orthorhombic BeSiN2 (Pna21, #33) was studied in HSE06, where its calculated lowest direct bandgap equals 6.66 eV.